DFT results

We ran r²SCAN with HSE06 band edges on cobalt at the zirconium position in rhombohedral CaY₂ZrO₆ (space group R3) (in the growth environment that most promotes this defect) (remark: further charges may be stable) and found that its defect formation energy at mid-gap is 0.99 eV.

When the In_S + S_In antisite pair in trigonal In₂S (space group P31m) (charge: 0) is calculated with r²SCAN+rVV10, the total energy change on exchanging the positions of two nearby atoms is 0.84 eV.

When the (0001) hexagonal IrAl₃ surface (space group P6₃/mmc) (terminated by Al over IrAl) is calculated with r2SCAN meta-GGA, the direction-averaged surface stress (tensile positive) is 1.3 N/m.

We ran r²SCAN+rVV10 on monoclinic SbTeSe₄ (space group P2/m) and found that its computed E_g (1L) is 0.00 eV.

When the (011̄2) rhombohedral Ca₃ScAl₈ surface (space group R3m) (terminated by half a plane of Ca over 6 Al) is calculated with r2SCAN meta-GGA, the E_vac − E_F is 2.45 eV.

When the (010) orthorhombic RbEr₂Cu₃S₅ surface (space group Cmcm) (terminated by RbS₂ over 2 Cu, from the bulk band edges) is calculated with r2SCAN meta-GGA (remark: 4f levels left out), the VBM depth below vacuum is 4.32 eV.

When Cuᵢ migration in rhombohedral LaAlO₃ (space group R3̄c) (+2 charge state, unpaired electrons: 1) is calculated with r2SCAN meta-GGA, the barrier to long-range migration in three dimensions is 2.04 eV.

When the (112̄1) hexagonal HfRuP surface (terminated by RuP over Hf) is calculated with r2SCAN meta-GGA, the E_vac − E_F is 4.24 eV.